| crystal | symmetry | system | theory | remark | mean electron mass [m_e] |
|---|---|---|---|---|---|
| monoclinic ZnBa2NAs | P21/m | - | r²SCAN+D3(BJ)-ATM+SOC | - | 0.73 |
| half-Heusler PbPtHf | - | - | TASK | - | 0.12 |
| orthorhombic Fr2Se3 | Cmc21 | - | r²SCAN+D3(BJ) | - | 0.50 |
| CaPS3 | R-3 | sheet, 1 layer | r²SCAN+D4 | - | 0.63 |
| BiSBr | P21/m | sheet, 3 layers | TASK | - | 0.34 |
| Pb4SeTe3 | P-1 | - | mBJ | doubtful | 0.17 |
| Cd4As5P3 | P1 | - | GLLB-SC | doubtful | 0.24 |
| Ga4Se3S | C2/m | - | PBEsol+D3(BJ) | - | 0.15 |
| monoclinic PtSnS3Se | Cm | - | rVV10 | doubtful | 0.36 |
| orthorhombic Sc2S2Se | Immm | - | PBEsol | - | 0.42 |
| Sc2Ag2Cr3WO16 | P-4m2 | - | PBEsol | - | 1.47 |
| rhombohedral PbLi2Na2Sb2 | R-3m | - | r²SCAN | doubtful | 0.21 |
| triclinic Cd4SiGe3P4As4 | P1 | - | PBEsol | - | 0.05 |
| orthorhombic PtKRbTe2 | Imm2 | - | r²SCAN | - | 0.43 |
| monoclinic Pb2SrTe3 | C2/m | - | PBEsol | doubtful | 0.15 |
| In2NbVO8 | I-4 | - | HSE06 | doubtful | 1.44 |